Computed values

Task: estimate the r2SCANh result for ordered Mg0.5Cd0.5BeTe2 in P3m1, trigonal.
Answer: calculated band gap 2.55 eV

Q: What does DFT-r2SCAN give for NpCuPO in P4/nmm (+2.4% uniaxial strain along [001])?
A: The density of states within about 0.2 eV of the Fermi level is 0.468 states/eV per atom, the spin polarisation near the Fermi level is 89.68 % and the largest spin moment on one atom is 3.176 μB.

Q: What does PET-OMat-S (machine-learned potential) give for Pd5Ag2Se in I4mm, tetragonal?
A: The volume is 16.6 Å³/atom.

Task: estimate the PET-OMat-S (machine-learned potential) result for Au5Zn in P-62m, hexagonal.
Answer: lowest optical phonon at the zone centre (negative if imaginary) 44.88 cm⁻¹

Task: estimate the MACE-MPA-0+D3(BJ) (machine-learned potential) result for Li2Sc2SiS6 in Cc, monoclinic (remark: doubtful: it relaxed to a cell whose proportions differ from the given one's by over 8%).
Answer: formation energy -1.49 eV/atom

Task: estimate the DFT-r2SCAN result for Lu3Bi3Al2N in Fmm2 (on the lattice of Lu3Sc3Al2N).
Answer: density of states within about 0.2 eV of the Fermi level 0.407 states/eV per atom

Task: estimate the PET-MAD-S 1.6 (machine-learned potential) result for Pb2Ca2SbBiSe in I4mm, tetragonal.
Answer: lowest optical phonon at the zone centre (negative if imaginary) -54.25 cm⁻¹

Q: What does r2SCAN+D3(BJ)-ATM give for ordered TaMo0.5W0.5SiC3 in Cm, monoclinic (-1.2% isotropic strain within the (001) plane)?
A: The density of states within about 0.4 eV of the Fermi level is 0.373 states/eV per atom, the energy relative to the unstrained cell is 4.238 meV/atom and the mean in-plane stress, positive in tension is -4.640 GPa.

Q: What does SevenNet-0 (machine-learned potential) give for ErFeC2 in Amm2, orthorhombic?
A: The bulk modulus is 162 GPa.

Q: What does AM05 give for Ti5Co4Al in P4/mmm, tetragonal (remark: doubtful)?
A: The density of states within about 0.2 eV of the Fermi level is 1.093 states/eV per atom and the spin polarisation near the Fermi level is 8.84 %.

Q: What does PET-OMat-S (machine-learned potential) give for Sr2YScAu4Zn4 in C2/m?
A: The formation energy is -0.63 eV/atom.

Task: estimate the HSE06+D3(BJ) result for C4H8I4Sn in P-421c (at 1.5 GPa).
Answer: calculated band gap 4.08 eV

Task: estimate the DFT-PBEsol result for Zr2PtNiSi4 in Pm, monoclinic.
Answer: volume 15.5 Å³/atom

Q: What does PET-OMat-S (machine-learned potential) give for Rh4NiCu in P3m1, trigonal (-2.4% [0001] uniaxial strain)?
A: The energy relative to the unstrained cell is 6.580 meV/atom and the uniaxial stress, positive in tension is -6.552 GPa.

Q: What does DFT-HSE06 give for In2CO in R-3m (+1.6% biaxial strain in the (0001) plane)?
A: The calculated band gap is 0.00 eV.

Q: What does PET-OMat-S (machine-learned potential) give for HgPbSeTe in R3m, rhombohedral?
A: The lowest optical phonon at the zone centre (negative if imaginary) is 10.43 cm⁻¹.

Task: estimate the PET-OMat-S (machine-learned potential) result for Hf6Ga2C in P4/mmm (on the lattice of Ti6Ga2C).
Answer: bulk modulus 262 GPa

Q: What does DFT-HSE06 give for HfO2 in P4_2/nmc, tetragonal (-0.8% [110] uniaxial strain) (remark: doubtful)?
A: The hole mass (harmonic mean over directions) is 1.158 m_e.

Task: estimate the MACE-MPA-0 (machine-learned potential) result for Mg2CdZnS4 in P3m1.
Answer: shear modulus (Hill average) 19.86 GPa, Young's modulus (Hill average) 53.30 GPa, elastic constant C11 84.18 GPa, elastic constant C12 45.92 GPa, elastic constant C13 37.04 GPa and elastic constant C33 96.81 GPa

Task: estimate the SCAN result for Cr2Mn3Al in P4/mmm (at 10 GPa).
Answer: density of states within about 0.2 eV of the Fermi level 0.462 states/eV per atom

Task: estimate the MACE-MPA-0 (machine-learned potential) result for Mn3Ga in Pmm2 (remark: without LO-TO splitting).
Answer: highest zone-center phonon frequency 208 cm-1

Q: What does PBEsol+DMFT give for FeNiCu2 in P4mm, tetragonal?
A: The calculated band gap is 0.00 eV.

Task: estimate the MS0 result for C2H6Hg2O6S2 in C2/c, monoclinic (at p = 6 GPa).
Answer: hole mass (harmonic mean over directions) 1.696 m_e

Q: What does rev-vdW-DF2 give for GaGeS3 in P-31m?
A: The elastic constant C13 is 7.90 GPa, the elastic constant C33 is 34.67 GPa, the elastic constant C44 is 3.93 GPa and the Poisson's ratio (Hill average) is 0.299.

Task: estimate the GLLB-SC result for HfMo2S8 in P-3m1.
Answer: calculated smallest direct gap 1.300 eV

Task: estimate the HSEsol result for C4H12AgN2O6 in C2/c, monoclinic.
Answer: calculated band gap 0.00 eV

Task: estimate the DFT-r2SCAN result for SrNb6O16 in Amm2, orthorhombic.
Answer: volume 12.9 Å³/atom

Q: What does DFT-PBEsol give for Cd4ZnHgSe5Te in Cm, monoclinic (-3% [001] uniaxial strain)?
A: The volume is 28.0 Å³/atom.

Task: estimate the r2SCAN+SOC result for HfRh4In2Si in P4/mmm (-2% biaxial strain in the (001) plane).
Answer: density of states within about 0.2 eV of the Fermi level 0.400 states/eV per atom and mean in-plane stress, positive in tension -4.354 GPa

Task: estimate the DFT-HSE06 result for Y2C3N6 in R-3c (+3.6% biaxial strain in the (0001) plane).
Answer: calculated band gap 5.20 eV

Task: estimate the HSE06+BSE result for C6H6In2F2O4 in P-1.
Answer: binding energy of the lowest direct exciton 1.171 eV, energy of the lowest bright exciton 3.321 eV and refractive index at 589 nm with excitons 1.927

Task: estimate the rVV10 result for IAtCl2 in P-1, triclinic (at p = 1 GPa) (remark: doubtful: the gap is so narrow that the bands may be crossed or inverted).
Answer: calculated smallest direct gap 0.213 eV